Computed values

Formula & Symmetry & System & Functional & Remark & Electron work function [eV] \\
\hline
WSSe & - & Br_Se in a sheet, on 1 of 12 sublattice sites & DFT-PBEsol & doubtful & 4.16 \\
(311) CoCu₂ surface & Fm3̄m, #225 & 4.9 Å thin film & DFT-PBEsol & doubtful: the cells may differ in a second way, such as a distortion that only some of them made, so their differences needn't come from the stated change & 4.43 \\